r²SCAN ΔSCF on r²SCAN+rVV10 geometries gives a C atom (bonded to 2 H and C, and to N of the surface) of intact adsorbed C2H4 on bare AlN (10-10) substrate (areal coverage of 1.08 per square nanometer) (remark: not checked against measurements) a C 1s binding energy shift relative to C bonded to 2 H and C in gas-phase C2H4 of -0.78 eV, an initial-state contribution to the C 1s core-level shift relative to C bonded to 2 H and C in gas-phase C2H4 of 0.93 eV and a relaxation contribution to the C 1s chemical shift, referenced to carbon bonded to 2 H and one C in the free C2H4 molecule of -1.71 eV.

r²SCAN on HSE06 geometries predicts that Mn substituting for Zn (Mn_Zn) in ZnO (zinc oxide) (charge +1, spin 2, about Cs symmetry, nucleus: Zn with 4 O at 1.95 to 2.02 Å, 3.26 Å from the atom with the most spin, mean of 2 alike) (remark: the isotropic part lacks core polarization) has an isotropic hyperfine coupling constant of ⁶⁷Zn of 2.50 MHz and an axial hyperfine parameter b(⁶⁷Zn) (where A∥ = a + 2b) of 0.21 MHz.